With r2SCAN+rVV10, we obtain for Ir grown pseudomorphically on W(110) a lower principal misfit strain (positive if stretched) (against its own fcc (111)) of -4.8 %, a higher principal misfit strain (positive if stretched) (against its own fcc (111)) of 16.6 % and a biaxial misfit strain (positive if stretched) (against bcc (110) at the same volume per atom) of 3.9 %.

Calculations on pseudomorphic V on single-layer MoS2 with r2SCAN+rVV10 yield a lower principal misfit strain (positive if stretched) (against its own bcc (110)) of 6.6 %, a higher principal misfit strain (positive if stretched) (against its own bcc (110)) of 30.6 % and a biaxial misfit strain (positive if stretched) (against fcc (111) at the same volume per atom) of 19.7 %.

With r2SCAN+rVV10, we obtain for pseudomorphic Ta on Au(111) a lower principal misfit strain (positive if stretched) (against its own bcc (110)) of -12.0 %, a higher principal misfit strain (positive if stretched) (against its own bcc (110)) of 7.8 % and a biaxial misfit strain (positive if stretched) (against fcc (111) at the same volume per atom) of -1.2 %.